{"compound": "NbMo2Al8", "system": "(100) film, about 14 Å thick (on the ordered crystal's own axes), with Co for the outermost Al", "method": "HSE06", "calculated energy band gap [eV]": 0.0}
{"compound": "Hf3ZrTi2S4Se8", "space_group": "P1", "method": "r2SCAN+D3(BJ)", "remark": "doubtful: the cell may not be fully relaxed", "calculated energy band gap [eV]": 0.4}
{"compound": "Sc5MnCu4", "space_group": "P4/mmm", "system": "(101) face, slab thickness = 12.5 Å", "method": "HISS", "calculated energy band gap [eV]": 0.0}
{"compound": "Cu3AgHf2P4", "space_group": "Cm", "method": "HSE06", "calculated energy band gap [eV]": 0.0}
{"compound": "IrSbTe", "space_group": "Pca2_1", "method": "HSE06", "calculated energy band gap [eV]": 1.1}
{"compound": "Au5Ag6Zn", "space_group": "Immm", "system": "(001) face, slab thickness = 6.0 Å", "method": "PBEsol", "calculated energy band gap [eV]": 0.0}
{"compound": "Ca3VN3", "space_group": "Cmcm", "system": "(001) face, slab thickness = 7.5 Å", "method": "HSE06", "calculated energy band gap [eV]": 0.6}
{"compound": "Sr3CoC3P3", "space_group": "P6_3/m", "method": "HSE06", "calculated energy band gap [eV]": 0.6}
{"compound": "TaNb3Se8", "space_group": "P-3m1", "method": "HSE06+D3(BJ)", "calculated energy band gap [eV]": 0.0}
{"compound": "TiRh2", "system": "(010) film, ≈8 Å thick, Rh → Ni substitution at the outermost Rh sites", "method": "PBEsol", "calculated energy band gap [eV]": 0.0}
{"compound": "CaPtPdGe2", "space_group": "I-4m2", "method": "PBEsol", "calculated energy band gap [eV]": 0.0}
{"compound": "MnFe5Pt2Ni8", "space_group": "P1", "method": "HSE06", "calculated energy band gap [eV]": 0.0}